monolayer GeS on Nb2CS2 by r2SCAN+rVV10 → energy per unit area to separate the interface into unrelaxed slabs 0.333 J m⁻², out-of-plane spacing between the 2D layer and the electrode 3.111 Å, work function Φ of the contact 5.782 eV, ΔE_vac on adding the sheet -0.457 eV